Calculated properties

amorphous InGaZnO4 (cooled at 270 K/ps), O atom (bonded to 2 In and 1 Ga at 1.87 to 2.24 Å), defect-free, quenched sample 2 by LAK on r²SCAN geometries (remark: such values missed their lab check; a learned potential made the glass) -> electric quadrupole coupling constant C_Q of the O-17 nucleus 4.07 MHz
amorphous indium gallium zinc oxide with an atomic ratio of In:Ga:Zn = 3:1:2, O atom (bonded to 2 In and 1 Ga at 1.84 to 2.15 Å), defect-free, quenched sample 7 by HSE06 on r²SCAN geometries (remark: such values missed their lab check; a learned potential made the glass) -> electric quadrupole coupling constant C_Q of the O-17 nucleus 3.81 MHz
amorphous Ga-Zn-O with Ga:Zn = 5:1, O atom (bonded to 3 Ga; 3.74 Å from the defect) at interstitial H (charge -1; as a hydroxyl; nearest metals Ga at 2.4 Å, Ga at 2.6 Å, Ga at 2.6 Å, Ga at 2.8 Å and Zn at 2.8 Å) by HSE06 on r²SCAN geometries (remark: such values missed their lab check; a learned potential made the glass; it may ionize in a larger cell; metals trap two of the electrons, and in HSE06 such forms are almost never as stable as charge +1; includes a lasting rearrangement of the glass) -> electric quadrupole coupling constant C_Q of the O-17 nucleus 6.50 MHz
amorphous In-Zn-O with In:Zn = 2:1, O atom (bonded to 2 In and 2 Zn; 2.98 Å from the defect) at an O vacancy holding two H (charge 0; as two H on metals; the missing O was bonded to 2 In and 2 Zn; nearest metals In at 2.1 Å, Zn at 2.2 Å, Zn at 2.3 Å, In at 2.3 Å and Zn at 3.3 Å) by DFT-r2SCAN (remark: such values missed their lab check; a learned potential made the glass) -> electric quadrupole coupling constant C_Q of the O-17 nucleus 2.40 MHz, electric-field-gradient (EFG) asymmetry η 0.06
amorphous indium gallium zinc oxide with an atomic ratio of In:Ga:Zn = 2:2:1, O atom (bonded to 2 In and 1 Ga at 1.94 to 2.20 Å), defect-free, quenched sample 8 by HSE06 on r²SCAN geometries (remark: such values missed their lab check; a learned potential made the glass) -> electric quadrupole coupling constant C_Q of the O-17 nucleus 4.67 MHz
amorphous In-Zn-O with In:Zn = 1:2, O atom (bonded to 1 In and 3 Zn; 2.33 Å from the defect) at an O vacancy (charge +2; the missing O was bonded to 1 In and 3 Zn; nearest metals Zn at 2.0 Å, Zn at 2.2 Å, In at 2.4 Å, Zn at 2.7 Å and Zn at 3.3 Å) by DFT-r2SCAN (remark: such values missed their lab check; a learned potential made the glass; includes a lasting rearrangement of the glass) -> electric quadrupole coupling constant C_Q of the O-17 nucleus 1.91 MHz, electric-field-gradient (EFG) asymmetry η 0.25
amorphous In-Ga-O with In:Ga = 3:1, O atom (bonded to 2 In and 1 Ga at 1.94 to 2.14 Å), defect-free, quenched sample 1 by HSE06 on r²SCAN geometries (remark: such values missed their lab check; a learned potential made the glass) -> electric quadrupole coupling constant C_Q of the O-17 nucleus 3.19 MHz
amorphous indium gallium zinc oxide with an atomic ratio of In:Ga:Zn = 2:1:1, O atom (bonded to 2 In and 2 Zn; 2.56 Å from the defect) at interstitial H (charge -1; as H on metal; nearest metals In at 1.8 Å, Zn at 2.0 Å, In at 2.8 Å, In at 2.9 Å and Ga at 2.9 Å) by LAK on r²SCAN geometries (remark: such values missed their lab check; a learned potential made the glass; usually not the lowest form at this charge) -> electric quadrupole coupling constant C_Q of the O-17 nucleus 3.33 MHz
amorphous indium gallium zinc oxide with an atomic ratio of In:Ga:Zn = 4:1:1, O atom (bonded to 2 In, 1 Ga and 1 Zn at 1.86 to 2.47 Å), defect-free, quenched sample 3 by LAK on r²SCAN geometries (remark: such values missed their lab check; a learned potential made the glass) -> electric quadrupole coupling constant C_Q of the O-17 nucleus 2.14 MHz
amorphous In-Zn-O with In:Zn = 1:3, O atom (bonded to 1 In and 2 Zn at 1.87 to 2.01 Å), defect-free, quenched sample 1 by r²SCAN with semicore states (remark: such values missed their lab check; a learned potential made the glass) -> electric quadrupole coupling constant C_Q of the O-17 nucleus 5.15 MHz
amorphous indium gallium zinc oxide with an atomic ratio of In:Ga:Zn = 1:4:1, O atom (bonded to 3 Ga; 3.21 Å from the defect) at interstitial H (charge -1; as H on metal; nearest metals Ga at 1.6 Å, Ga at 2.2 Å, Ga at 3.2 Å, Ga at 3.3 Å and In at 3.4 Å) by LAK on r²SCAN geometries (remark: such values missed their lab check; a learned potential made the glass; usually not the lowest form at this charge; includes a lasting rearrangement of the glass) -> electric quadrupole coupling constant C_Q of the O-17 nucleus 5.12 MHz
amorphous indium gallium zinc oxide with an atomic ratio of In:Ga:Zn = 10:1:1, O atom (bonded to 2 In and 1 Ga; 2.94 Å from the defect) at an O vacancy (charge +2; the missing O was bonded to 2 In and 1 Zn; nearest metals In at 2.1 Å, Zn at 2.2 Å, In at 2.6 Å, In at 3.3 Å and In at 3.4 Å) by DFT-r2SCAN (remark: such values missed their lab check; a learned potential made the glass) -> electric quadrupole coupling constant C_Q of the O-17 nucleus 4.47 MHz, electric-field-gradient (EFG) asymmetry η 0.84
amorphous In-Ga-O with In:Ga = 1:2, O atom (bonded to 3 Ga at 1.88 to 1.96 Å), defect-free, quenched sample 1 by LAK on r²SCAN geometries (remark: such values missed their lab check; a learned potential made the glass) -> electric quadrupole coupling constant C_Q of the O-17 nucleus 5.81 MHz
amorphous In-Ga-Zn oxide (In:Ga:Zn = 5:1:3), O atom (bonded to 4 In; to 3 In without the defect; 3.14 Å from the defect) at interstitial H (charge -1; as H on metal; nearest metals In at 1.9 Å, In at 2.1 Å, Ga at 2.2 Å, Zn at 3.0 Å and Zn at 3.1 Å) by LAK on r²SCAN geometries (remark: such values missed their lab check; a learned potential made the glass; usually not the lowest form at this charge) -> electric quadrupole coupling constant C_Q of the O-17 nucleus 2.42 MHz
amorphous indium gallium zinc oxide with an atomic ratio of In:Ga:Zn = 5:1:6, O atom (of a hydroxyl; neighbours In at 2.15 Å (which has 6 O), In at 2.19 Å (6 O), In at 2.37 Å (5 O); H at 0.971 Å; 0.97 Å from the defect) at interstitial H (charge +1; as a hydroxyl; nearest metals In at 2.6 Å, In at 2.6 Å, In at 2.7 Å, In at 2.8 Å and Zn at 3.5 Å) by HSE06 on r²SCAN geometries (remark: such values missed their lab check; a learned potential made the glass; includes a lasting rearrangement of the glass) -> electric quadrupole coupling constant C_Q of the O-17 nucleus -6.81 MHz, electric-field-gradient (EFG) asymmetry η 0.30
amorphous In-Ga-Zn oxide (In:Ga:Zn = 2:1:2), O atom (bonded to 2 In, 1 Ga and 1 Zn; 2.96 Å from the defect) at interstitial H (charge -1; as a hydroxyl; nearest metals Ga at 2.3 Å, In at 2.4 Å, Zn at 2.7 Å, In at 2.7 Å and Zn at 2.8 Å) by DFT-r2SCAN (remark: such values missed their lab check; a learned potential made the glass; it may ionize in a larger cell; metals trap two of the electrons, and in HSE06 such forms are almost never as stable as charge +1) -> electric quadrupole coupling constant C_Q of the O-17 nucleus -1.74 MHz, electric-field-gradient (EFG) asymmetry η 0.68
Ga2O3 in the amorphous phase, O atom (bonded to 3 Ga; 2.83 Å from the defect) (the higher in coupling of 2 such) at an O vacancy holding one H (charge +1; as H on metal; the missing O was bonded to 3 Ga; nearest metals Ga at 1.8 Å, Ga at 2.0 Å, Ga at 2.9 Å, Ga at 3.0 Å and Ga at 3.4 Å) by LAK on r²SCAN geometries (remark: such values missed their lab check; a learned potential made the glass) -> electric quadrupole coupling constant C_Q of the O-17 nucleus 4.95 MHz
amorphous indium gallium zinc oxide with an atomic ratio of In:Ga:Zn = 1:2:1, O atom (bonded to 1 In and 2 Ga; 3.68 Å from the defect) at interstitial H (charge +1; as a hydroxyl; nearest metals Ga at 2.3 Å, Zn at 2.4 Å, Ga at 2.5 Å, Zn at 2.7 Å and Ga at 2.9 Å) by LAK on r²SCAN geometries (remark: such values missed their lab check; a learned potential made the glass) -> electric quadrupole coupling constant C_Q of the O-17 nucleus 5.41 MHz
amorphous In-Ga-O with In:Ga = 1:5, O atom (bonded to 3 Ga at 1.84 to 1.98 Å) (the 4th highest in coupling of 4 such), defect-free, quenched sample 1 by r²SCAN with semicore states (remark: such values missed their lab check; a learned potential made the glass) -> electric quadrupole coupling constant C_Q of the O-17 nucleus 5.38 MHz
amorphous In-Zn oxide (In:Zn = 5:1), O atom (bonded to 4 In; 3.45 Å from the defect) at an O vacancy holding two H (charge +2; as one H on metal and a hydroxyl; the missing O was bonded to 3 In; nearest metals In at 2.1 Å, In at 2.1 Å, In at 2.3 Å, In at 3.4 Å and In at 3.6 Å) by DFT-r2SCAN (remark: such values missed their lab check; a learned potential made the glass; includes a lasting rearrangement of the glass) -> electric quadrupole coupling constant C_Q of the O-17 nucleus 1.88 MHz, electric-field-gradient (EFG) asymmetry η 0.88
amorphous indium gallium zinc oxide with an atomic ratio of In:Ga:Zn = 1:3:2, O atom (bonded to 4 Zn; 2.48 Å from the defect) at an O vacancy holding two H (charge +2; as one H on metal and a hydroxyl; the missing O was bonded to 1 In, 1 Ga and 2 Zn; nearest metals Ga at 1.7 Å, Zn at 2.1 Å, Zn at 2.3 Å, In at 2.8 Å and Ga at 3.5 Å) by DFT-r2SCAN (remark: such values missed their lab check; a learned potential made the glass) -> electric quadrupole coupling constant C_Q of the O-17 nucleus 3.07 MHz, electric-field-gradient (EFG) asymmetry η 0.32
amorphous Ga-Zn-O with Ga:Zn = 1:5, O atom (bonded to 1 Ga and 2 Zn; to 1 Ga and 3 Zn without the defect; 3.70 Å from the defect) at an O vacancy (charge +2; the missing O was bonded to 1 Ga and 2 Zn; nearest metals Zn at 2.0 Å, Ga at 2.0 Å, Zn at 2.5 Å, Zn at 3.2 Å and Ga at 3.2 Å) by HSE06 on r²SCAN geometries (remark: such values missed their lab check; a learned potential made the glass) -> electric quadrupole coupling constant C_Q of the O-17 nucleus 4.55 MHz
amorphous indium gallium zinc oxide with an atomic ratio of In:Ga:Zn = 4:2:3, O atom (bonded to 1 In, 1 Ga and 1 Zn at 1.83 to 2.10 Å) (the lower in coupling of 2 such), defect-free, quenched sample 6 by r²SCAN with semicore states (remark: such values missed their lab check; a learned potential made the glass) -> electric quadrupole coupling constant C_Q of the O-17 nucleus 4.27 MHz